Q: What does DFT-r2SCAN give for V₃CrB₄ (vanadium chromium boride) (#25)?
A: The CIELAB lightness is 77, the color coordinate a* is 4, the CIE 1976 b* coordinate is 5 and the C*_ab is 6.

Task: estimate the DFT-r2SCAN result for Li3Sc3HfSe8 (R-3m).
Answer: convex hull distance ΔE_hull 1 meV/atom, cohesive energy E_c 4.67 eV per atom, density 4.86 g/cm^3 and ΔE_f with SOC -1.773 eV per atom

Q: What does DFT-r2SCAN give for Mg₄ZrAg₅ intermetallic (#123)?
A: The shear modulus μ is 30.7 GPa, the E-modulus is 81.2 GPa, the Poisson's ratio is 0.32, the density is 6.56 g/cm^3, the B is 77.1 GPa and the universal anisotropy is 3.1.

Q: What does r²SCAN+rVV10 give for Cu₃Pd₃Te₈ (copper palladium telluride) (#166)?
A: The mean atomic volume is 24.3 Å³ per atom.

Q: What does r²SCAN+rVV10 give for USbSe₄ (#12)?
A: The in-plane electron mass is 5.0 m_e, the m_e* (DOS) is 6.1 m_e, the N_C (300 K) is 3.8e+20 cm⁻³, the E(next same-spin CB) − E(lowest CB) is 0.06 eV, the effective mass of holes is 0.73 m_e and the hole effective mass parallel to the layers is 0.59 m_e.

Task: estimate the DFT-r2SCAN result for CaY3Zn4 (P4/mmm).
Answer: absorption cross section per unit volume of a small sphere in water from 400 to 700 nm 17 μm²/μm³ and absorption cross section per unit volume of a small sphere in water from 700 to 1350 nm 8.9 μm²/μm³

Q: What does r²SCAN+U give for CuNiFeF6 (P42nm)?
A: The shear modulus μ is 29.3 GPa, the E-modulus is 81.3 GPa, the Poisson's ratio is 0.39, the density is 4.70 g/cm^3, the B is 119 GPa and the universal anisotropy is 3.2.

Q: What does DFT-r2SCAN give for LiInO2 (I41/amd)?
A: The bulk/shear modulus ratio is 1.76, the longitudinal elastic wave velocity (v_l) is 5.70 km/s, the shear wave velocity is 3.24 km/s, the mean acoustic wave velocity is 3.60 km/s, the Debye temperature (Θ_D) is 483 K and the amorphous limit of the lattice thermal conductivity is 1.4 W/(m·K).